Calculated properties

- CHNH₂* → CNH₂* + H* step on the Si-terminated PtSi(011) slab (axes b < a < c): harmonic transition-state theory on rev-vdW-DF2 (remark: this method missed its lab check on barriers; the surface itself rearranges) log₁₀(k_−1/s⁻¹), reverse step, per site with θ = 1 for each reacting adsorbate, T = 300 °C 2.7
- H₂(ads) → 2 H(ads) on Mo(321) with 10.8 preadsorbed O atoms per nm², surface cell area 1.11 nm²: harmonic transition-state theory on RPBE//rev-vdW-DF2 (remark: may be too fast, as any rise to the separated fragments isn't counted) log₁₀(k_−1/s⁻¹), reverse step, per site with θ = 1 for each reacting adsorbate, T = 300 °C 3.0
- reaction Al(C2H5)2(dmap)* → Al(C2H5)(dmap)* + C2H5* on Al/Ni-terminated NiAl(110), dmap: 1-dimethylamino-2-propoxide: harmonic transition-state theory on RPBE//rev-vdW-DF2 log₁₀(k_−1/s⁻¹), reverse step, per site with θ = 1 for each reacting adsorbate, T = 300 °C 5.7, log10 of the fraction of gas-phase collisions with the surface that lead to reaction at 300 °C -12.3
- bond-breaking step that turns adsorbed AlHF₂ into adsorbed AlF₂ plus hydrogen adatom on Al/Ir-terminated IrAl(110): harmonic transition-state theory on rev-vdW-DF2 (remark: this method missed its lab check on barriers) log₁₀(k_−1/s⁻¹), reverse step, per site with θ = 1 for each reacting adsorbate, T = 300 °C 11.5, log10 of the fraction of gas-phase collisions with the surface that lead to reaction at 300 °C 0.0
- loss of one H atom from adsorbed CH₂OH to the surface, forming HCHO* and H*, on Si-terminated NbSi₂(101̄2): harmonic transition-state theory on r²SCAN+rVV10//rev-vdW-DF2 (remark: the same calculation in rev-vdW-DF2 missed its lab check on barriers; the surface itself rearranges) log₁₀(k_−1/s⁻¹), reverse step, per site with θ = 1 for each reacting adsorbate, T = 300 °C -0.3
- dissociation of adsorbed TiI₂ into adsorbed TiI and an adsorbed I atom on Al-terminated γ-TiAl(110): harmonic transition-state theory on RPBE//rev-vdW-DF2 log₁₀(k_−1/s⁻¹), reverse step, per site with θ = 1 for each reacting adsorbate, T = 300 °C 9.8
- MoO₂(NH)Cl* dissociation to MoO₂Cl* + NH* on β-Mo₂N(001) (Mo/N termination): harmonic transition-state theory on optB88-vdW//rev-vdW-DF2 (remark: the same calculation in rev-vdW-DF2 missed its lab check on barriers) log₁₀(k_−1/s⁻¹), reverse step, per site with θ = 1 for each reacting adsorbate, T = 300 °C 4.4
- decomposition of adsorbed SiCl₃N(C(CH₃)(NCH(CH₃)₂))(CH(CH₃)₂) to adsorbed N,N'-diisopropylacetamidinate and adsorbed SiCl₃ on the silicon-terminated (111) surface of CoSi₂, iPr-amd: N,N'-diisopropylacetamidinate: harmonic transition-state theory on rev-vdW-DF2 (remark: this method missed its lab check on barriers; a lower path, on which other bonds change too, may exist) log₁₀(k_−1/s⁻¹), reverse step, per site with θ = 1 for each reacting adsorbate, T = 300 °C -20.0, log10 of the fraction of gas-phase collisions with the surface that lead to reaction at 300 °C -22.6
- H atom transfer from adsorbed SiH₃CH₃ to the Si-terminated (112) surface of tetragonal WSi₂, leaving SiH₂CH₃*: harmonic transition-state theory on RPBE//rev-vdW-DF2 log₁₀(k_−1/s⁻¹), reverse step, per site with θ = 1 for each reacting adsorbate, T = 300 °C -1.4, log10 of the fraction of gas-phase collisions with the surface that lead to reaction at 300 °C -8.2
- CH₃C(CH₃)O* + O* -> CH₃C(CH₂)O* + OH* on Cu (111): harmonic transition-state theory on r²SCAN+rVV10//rev-vdW-DF2 (remark: the same calculation in rev-vdW-DF2 missed its lab check on barriers) log₁₀(k_−1/s⁻¹), reverse step, per site with θ = 1 for each reacting adsorbate, T = 300 °C 8.5
- the reaction AlHI2* → AlI2* + H* on Al/Co-terminated CoAl(110): harmonic transition-state theory on RPBE//rev-vdW-DF2 (remark: a bond is so stretched that an adsorbate may be little more than its pieces; only an estimate, as no saddle converged) log₁₀(k_−1/s⁻¹), reverse step, per site with θ = 1 for each reacting adsorbate, T = 300 °C 5.9
- reaction Al(hfac)(CH3)2* → Al(CH3)2* + hfac* on Al-terminated θ-CuAl2(001), hfac: hexafluoroacetylacetonate: harmonic transition-state theory on RPBE//rev-vdW-DF2 (remark: the surface itself rearranges) log₁₀(k_−1/s⁻¹), reverse step, per site with θ = 1 for each reacting adsorbate, T = 300 °C 8.4
- CNH* decomposition to NH* and C* over Si/Ti-terminated TiSi₂(131) (C54 phase, a < b < c): harmonic transition-state theory on rev-vdW-DF2 (remark: this method missed its lab check on barriers; the surface itself rearranges) log₁₀(k_−1/s⁻¹), reverse step, per site with θ = 1 for each reacting adsorbate, T = 300 °C -3.8
- hydrogen abstraction from CH₃CH₂OH* by hfac* yielding CH₃CH₂O* and Hhfac* on the (0001) face of ruthenium, Hhfac: hexafluoroacetylacetone (enol), hfac: hexafluoroacetylacetonate: harmonic transition-state theory on RPBE//rev-vdW-DF2 (remark: no saddle was found on the path) log₁₀(k_−1/s⁻¹), reverse step, per site with θ = 1 for each reacting adsorbate, T = 300 °C 9.6
- the reaction SiI3OH* → SiI2OH* + I* on Si-terminated hexagonal MoSi2(10-11): harmonic transition-state theory on rev-vdW-DF2 (remark: this method missed its lab check on barriers; the surface itself rearranges) log₁₀(k_−1/s⁻¹), reverse step, per site with θ = 1 for each reacting adsorbate, T = 300 °C -6.0
- the reaction C2H4* → CH2CH* + H* on Al/Sc-terminated Al3Sc(111) precovered with 13.8 N per nm², 1.16 nm² cell: harmonic transition-state theory on rev-vdW-DF2 (remark: this method missed its lab check on clean surfaces' barriers; the surface itself rearranges; the layer rearranges into a higher form than its reference, and a lower one may exist; the layer rearranges into a lower form than its reference; the layer has a lower arrangement that the search missed; the barrier may be too high, as the path starts above the reactants' lowest state; counts from the reactant's rearranged layer; the top may be too high, as its layer is in a higher form than the reactant's; the layer is metastable) log₁₀(k_−1/s⁻¹), reverse step, per site with θ = 1 for each reacting adsorbate, T = 300 °C -6.7